DFT results

Within DD-RSH-CAM, a substitutional B impurity at the Se site in ordered Mg$_{0.125}$Zn$_{0.875}$Se in F$\bar{4}$3m (ordered-alloy host, Wyckoff position 16e, coordinated by 4 Zn atoms (mean bond length 2.47 Å)) is found to have a shortest B–Zn separation, defect charge -2 of 2.05 Å and a B displacement from the ideal lattice site, charge state -2 of 0.04 Å.
ZnEt2 adsorbed on hydroxylated rutile SnO2(110), with 4.7 terminal OH and 4.7 bridging OH per nm² (coverage 0.78 per nm², reacted: split into ZnC2H5 (on O) and C2H5 (on O), 1 Zn-C bond opened) was studied in rev-vdW-DF2//r2SCAN+rVV10 (remark: not checked against measurements; electrons probably enter the slab's conduction band, so it's sensitive to the cell and method; depends on the slab's thickness; other products may be lower), where its reaction energy for chemisorption from the gas, with reaction at the surface (negative = exothermic) equals -1.55 eV.
The band of the symmetric C-H stretch of CH3 bonded to N (2 modes per cell) at the reacting site before the step SiMe3* → SiMe2* + Me* (earlier: SiMe3(NMe2) dissociates at its bond to NMe2) on bare Al(111) (1.1 nm² cell) was studied in DFT (PBEsol), where its average length of the stretching bonds equals 1.108 Å.
Br$_{\mathrm{i}}$ diffusion in AlIr in Pm$\bar{3}$m was studied in RPBE on rescaled r2SCAN geometries (remark: not checked against measurements; the real crystal is probably full of vacancies, unlike this ideal one; the small cell strains the interstitial, raising its energy; the small cell strains the saddle, raising its energy; the path seems to pass a lower site, so the real barrier is higher), where its migration barrier for 3D diffusion without ZPE correction equals 0.94 eV and its migration energy E$_{m}$ for three-dimensional diffusion including r2SCAN ZPE equals 0.93 eV.
An O atom (bonded to 4 Ga at 1.88 to 2.04 Å) in amorphous oxide of Ga and Zn in the atomic ratio 5:1 (sample 3, generated by quenching, no defect introduced) was studied in LAK on r2SCAN geometries (remark: such values missed their lab check; a learned potential made the glass; the sign means little, as η is near 1), where its ¹⁷O quadrupolar coupling constant C_Q equals 2.62 MHz.
the gas-phase dissociation NiMe2(tmeda)⁺ → NiMe2 + tmeda⁺ (tmeda: tetramethylethylenediamine) was studied in ωB97M-V//ωB97X-D3(BJ) (remark: not checked against measurements; a ground state's spin is unsure), where its energy of dissociation at 0 K equals 3.18 eV.
a cell of 16 TiO$_{2}$ units in the α-PbO$_{2}$ structure with 1 Ti exchanged for V and 1 O for N (most stable of the configurations tested, unstressed, P1 space group) was studied in r2SCAN+rVV10 (remark: not checked against measurements; the α-PbO2-type cell's phonons weren't tested), where its smallest lattice constant equals 4.528 Å, its middle lattice parameter equals 4.878 Å, its longest lattice parameter equals 5.504 Å, its formula-unit volume equals 30.40 Å^3 and its maximum deviation of the atoms from their ideal crystallographic positions equals 0.13 Å.
Within PBEsol on r2SCAN geometries, vacancy-mediated Na diffusion in RuSi in Pm$\bar{3}$m (substituting for Ru, as a complex with a vacant Ru site) (remark: not checked against measurements) is found to have an impurity–vacancy binding energy (positive if attractive) of 0.21 eV.
Within DFT (r2SCAN), Cu at the coincidence interface of Ir(111) with Al-terminated α-Al2O3(0001) (most stable site, one solute atom per 0.77 nm², matched at 3:1 surface cells, rotated by 30°, Al2O3 strained by -1.1% and -1.1%) (remark: an idealized interface, with no sites tried inside the Al2O3) is found to have a distance from the Cu solute to the nearest Ir atom of 2.65 Å, a net Bader charge of the Cu solute of 0.43 e and a volume of the Voronoi polyhedron around the Cu solute of 13.8 Å^3.
Within DFT (r2SCAN), an O atom (bonded to 1 Ga and 2 Zn; 3.08 Å from the defect) at an O vacancy (charge 0; the missing O was bonded to 4 Zn; nearest metals Zn at 1.6 Å, Zn at 1.7 Å, Zn at 1.8 Å, Zn at 1.8 Å and Ga at 3.5 Å) in amorphous 1:1:4 indium-gallium-zinc oxide (remark: such values missed their lab check; a learned potential made the glass) is found to have a ¹⁷O quadrupolar coupling constant C_Q of 5.55 MHz and an asymmetry parameter of the nuclear quadrupole interaction of 0.42.
Within r2SCAN on HSE06 geometries, a substitutional Mg impurity at the Si site next to a substitutional Be impurity at the Si site in 4H-CSi (4H polytype, charge -1, spin 1/2, on the hexagonal site of Si and the hexagonal site of Si, about C1 symmetry, nucleus: Si with 4 C at 1.84 to 1.91 Å, 1.87 Å from the atom with the most spin) (remark: may be spin-contaminated) is found to have a spin density integrated over the atom's Voronoi cell of 0.002 electrons.
gaseous TiC11H33N3Si3, the monomer of Ti2(hmds)2(C3H9NSi)2(NMe2)2 (C3H9NSi has SMILES C[Si](C)(C)[N-2]) (from the C2/c crystal, 2 f.u. per primitive cell) was studied in rev-vdW-DF2, where its μ equals 3.86 D.
Within r2SCAN+rVV10, a C atom (bonded to 3 H and N) of intact adsorbed HNEtMe on bare Mo(110) (coverage 0.89 per nm²) is found to have a d$_{min}$(C–H) of 1.09 Å, a longest C-H bond distance of 1.10 Å, a bonded C–N distance of 1.47 Å and a vertical offset Δz from the highest non-H atom of the pre-adsorption surface of 3.2 Å.
The reaction SiH3(NiPr2) → SiH3* + NiPr2* (dissociative adsorption) on Si(100)-p(2×2), bare, with buckled dimers (calculated in a cell of 1.18 square nanometers) was studied in rev-vdW-DF2//r2SCAN+rVV10 (remark: r2SCAN+rVV10 missed its lab check on barriers; the path was followed in a higher electronic state), where its E(TS) − E(adsorbed reactants) equals 0.30 eV, its transition state energy E$_{TS}$ referenced to the non-interacting reactants equals -0.94 eV, its E$_{a}$ (reverse) equals 1.06 eV and its overall barrier E$_{b}$ (biggest climb from any state to a downstream state in the energy diagram) equals 0.30 eV.
Within DFT (r2SCAN), N$_{\mathrm{i}}$ diffusion in Au in Fm$\bar{3}$m (at the top of the highest barrier on the 3D diffusion pathway, 6 Au neighboring N) is found to have a shortest nitrogen-gold distance of 2.08 Å, a distance from N to the nearest ideal Au lattice site of 1.74 Å and a N jump distance of 1.77 Å.
Mo randomly substituted for Ni in NiSi in Pnma (concentration 6% on the nickel sublattice, 3.1 per 100 sites overall, frozen ions, orientationally averaged) was studied in r2SCAN + Kubo-Greenwood on PBEsol geometries (remark: a cell changed shape, which a film might not allow), where its residual resistivity ρ$_{0}$ equals 74.6 micro-ohm cm and its residual resistivity per unit defect concentration equals 24 μΩ cm per % of sites.